| compound | system | theory | remark | result |
|---|---|---|---|---|
| F-43m SiGe containing 8.7×10²⁰ cm⁻³ of N_Si defects (3.7% of Si sites) | ordered alloy, neutral dopants in a periodic supercell, undoped r2SCAN lattice parameters, without SOC | TASK on r2SCAN geometries | not checked against measurements | dopant scattering potential for electrons (rms matrix element times cell volume, between states 1.07 Å⁻¹ apart and 0.12 eV from the band edge) 32 eV Å³ |
| Ia-3 In₂O₃ with 9.5×10²⁰ Sc atoms/cm³ occupying 3.12% of the In positions | charge-neutral periodic doping, site bonded to 6 oxygen atoms, cell fixed to the undoped r2SCAN lattice, dopant site symmetry 2, no spin-orbit interaction | HSE06 on r2SCAN geometries | not checked against measurements; another form is close in energy, and other methods may prefer it | dopant scattering potential for electrons (rms matrix element times cell volume, between states 0.62 Å⁻¹ apart and 1.21 eV from the band edge) 54 eV Å³ |
| 4H-SiC:P (P63mc, [P] = 1.0×10²¹ cm⁻³, 2.08% of Si sites) | neutral dopant in a periodic supercell, quasi-cubic site with 4 C neighbors, undoped r2SCAN lattice parameters, 3m site symmetry, without SOC | r2SCAN | not checked against measurements; another form is close in energy, and other methods may prefer it | dopant scattering potential for electrons (rms matrix element times cell volume, between states 1.18 Å⁻¹ apart and 0.00 eV from the band edge) 18 eV Å³ |
| P63mc 4H-SiC with 1.56% substitution of C by N (7.6×10²⁰ cm⁻³) | neutral dopant in a periodic supercell, quasi-cubic site with 4 Si neighbors, undoped r2SCAN lattice parameters, 3m site symmetry, without SOC | HSE06 on r2SCAN geometries | not checked against measurements; another form is close in energy, and other methods may prefer it | dopant scattering potential for electrons (rms matrix element times cell volume, between states 1.18 Å⁻¹ apart and 0.00 eV from the band edge) 120 eV Å³ |
| Si₃Ge (space group P-4m2) in which Sb replaces 2.08% of the Ge atoms (2.5×10²⁰ cm⁻³) | ordered alloy, neutral dopants in a periodic supercell, undoped r2SCAN lattice parameters, without SOC | LAK on r2SCAN geometries | not checked against measurements | dopant scattering potential for electrons (rms matrix element times cell volume, between states 0.38 Å⁻¹ apart and 0.18 eV from the band edge) 16 eV Å³ |
| β-phase Ga₂O₃ (C2/m) at a doping level of 1.6×10²¹ cm⁻³ (Se substituting for 2.78% of the O atoms) | periodic array of neutral dopants, site beside 3 Ga (1 of them tetrahedral), at the undoped r2SCAN lattice, no spin-orbit coupling | HSE06 on r2SCAN geometries | not checked against measurements | dopant scattering potential for electrons (rms matrix element times cell volume, between states 0.67 Å⁻¹ apart and 1.21 eV from the band edge) 24 eV Å³ |
| bulk SnO₂ (P42/mnm) in which Br substitutes for 2.08 mol% of the O (dopant density 1.1×10²¹ cm⁻³) | periodic array of neutral dopants, at the undoped r2SCAN lattice, site symmetry m, no spin-orbit coupling | LAK on r2SCAN geometries | not checked against measurements; another form is close in energy, and other methods may prefer it | dopant scattering potential for electrons (rms matrix element times cell volume, between states 0.65 Å⁻¹ apart and 1.50 eV from the band edge) 62 eV Å³ |
| C-doped Si (Fd-3m, 7.7×10²⁰ cm⁻³, 1.56 at.% substitutional C) | non-SOC calculation, ordered array of neutral impurities, host at its undoped r2SCAN lattice constants | TASK on r2SCAN geometries | not checked against measurements | dopant scattering potential for electrons (rms matrix element times cell volume, between states 0.58 Å⁻¹ apart and 0.04 eV from the band edge) 33 eV Å³ |
| heavily doped InGaZnO₄ (R3m) in which 1.4×10²¹ hafnium atoms per cm³ replace 11.1% of the indium atoms | crystalline, Ga and Zn in distinct layers, ordered neutral dopants, lattice constants fixed at pristine r2SCAN values, dopant site symmetry m, SOC neglected | HSE06 on r2SCAN geometries | not checked against measurements; another form is close in energy, and other methods may prefer it | dopant scattering potential for electrons (rms matrix element times cell volume, between states 0.73 Å⁻¹ apart and 1.51 eV from the band edge) 43 eV Å³ |
| F-43m SiGe containing 8.7×10²⁰ cm⁻³ of Sn_Ge defects (3.7% of Ge sites) | ordered alloy, neutral dopants in a periodic supercell, undoped r2SCAN lattice parameters, without SOC | TASK on r2SCAN geometries | not checked against measurements | dopant scattering potential for electrons (rms matrix element times cell volume, between states 1.07 Å⁻¹ apart and 0.12 eV from the band edge) 7 eV Å³ |
| P63mc 4H-SiC with 1.56% substitution of C by Sb (7.6×10²⁰ cm⁻³) | neutral impurity under periodic boundary conditions, hexagonal-layer site surrounded by 4 Si, site-symmetry group 3m, cell held at the undoped r2SCAN lattice, without spin-orbit coupling | TASK on r2SCAN geometries | not checked against measurements; another form is close in energy, and other methods may prefer it | dopant scattering potential for electrons (rms matrix element times cell volume, between states 1.18 Å⁻¹ apart and 0.00 eV from the band edge) 180 eV Å³ |
| β-Ga2O3 (C2/m) with Ta on 2.5% of the Ga sites (9.5×10²⁰ cm⁻³) | periodic array of neutral dopants, site beside 6 O, at the undoped r2SCAN lattice, no spin-orbit coupling | LAK on r2SCAN geometries | not checked against measurements | dopant scattering potential for electrons (rms matrix element times cell volume, between states 0.67 Å⁻¹ apart and 1.19 eV from the band edge) 15 eV Å³ |